Computed values

Compound & Space group & Case & Theory & Remark & Result \\
\hline
TiRh$_{2}$ & Cmmm, orthorhombic & (100) face, 7.6 Å thick film & r²SCAN+SOC & doubtful: it includes the strain energy of another functional's geometry & surface energy 2.57 J/m² \\
Cu$_{2}$HgGeS$_{3}$Te & Cm, monoclinic & (010) face, 7.9 Å thick film & DFT-r2SCAN & - & ionization energy 5.61 eV \\
Sn$_{2}$GeTe$_{2}$Se$_{2}$ & C2/m, monoclinic & - & optPBE-vdW & doubtful: this method may have relaxed the cell to another structure than the given one & volume 30.1 Å³ per atom \\
Ta$_{8}$Nb & I4/mmm, tetragonal & (110) face, 7.0 Å thick film & DFT-PBEsol & - & work function 4.89 eV \\
Ir$_{2}$SbAsS$_{2}$ & P2$_{1}$, monoclinic & - & DFT (LDA) & doubtful & electron effective mass 0.47 electron masses \\
Ag$_{2}$CuSnS$_{4}$ & I$\bar{4}$, tetragonal & - & SG4 & doubtful: it includes the strain energy of another functional's geometry & formation energy -0.19 eV per atom \\
Ti$_{3}$Zn$_{2}$Ga & Cmmm, orthorhombic & - & DFT-HSE06 & doubtful: it includes the strain energy of another functional's geometry & formation energy -0.29 eV per atom \\
Ti5C4O & Immm & - & MACE-MPA-0 (machine-learned potential) & - & shear modulus (Hill average) 178.2 GPa; Young's modulus (Hill average) 435.6 GPa; Poisson's ratio (Hill average) 0.222; longitudinal speed of sound in a polycrystal 10.03 km/s; transverse speed of sound in a polycrystal 5.991 km/s; elastic Debye temperature 911.8 K \\
In$_{2}$ZrSe$_{3}$ & P2$_{1}$/m, monoclinic & substitutional arsenic impurity at the selenium site (AsSe) (3-fold site), 1/12 substitution & DFT-HSE06 & - & computed gap between filled and empty levels 0.000 eV \\
GaBNP & C2/m & sheet, 3 layers & HISS+SOC & - & electron affinity 3.66 eV \\
PdAu$_{7}$Ag$_{4}$ & P$\bar{1}$, triclinic & neutral silver vacancy (VAg) (next to 3 Ag and 9 Au), supercell of 24 atoms & DFT-PBEsol & - & density of states within about 0.4 eV of the Fermi level 0.298 states/eV per atom \\
Lu$_{2}$S$_{2}$Te & Immm, orthorhombic & (010) face, 5.2 Å thick film & DFT-r2SCAN & - & computed smallest direct gap 2.855 eV \\